ZnCd3S4 [P-43m] was studied in WC, where its Voigt-Reuss-Hill Poisson ratio ν_VRH equals 0.363, its aggregate compressional wave velocity V_P equals 4.513 km s⁻¹, its S-wave velocity of the polycrystalline material equals 2.092 km s⁻¹ and its Debye characteristic temperature from elastic data equals 245.0 K.